Simulation summary

When C6H9N5Pd (P-1) (at 2 GPa) is calculated with TASK (remark: doubtful), the electron effective mass is 4.44 electron masses.
We ran optB88-vdW on spinel cadmium indium oxide (Fd-3m) (under 4 GPa pressure) and found that its electron effective mass is 0.17 electron masses.
We ran HSE on Ga4AlBAs6 (P3m1) and found that its electron effective mass is 0.13 electron masses.
We ran GAM on Xe (Fm-3m) and found that its electron effective mass is 0.45 electron masses.
We ran mBJ on In2AlSb3 (Cm) and found that its electron effective mass is 0.07 electron masses.
When CdBiAsO5 (P-1) (ε_biax = -1.5% in the (001) plane) is calculated with r²SCAN, the electron effective mass is 0.96 electron masses.
When Ba2UMgS6 (Fm-3m) is calculated with HSE, the electron effective mass is 1.18 electron masses.
We ran r²SCAN on LaYAl2O6 (Imm2) and found that its electron effective mass is 0.77 electron masses.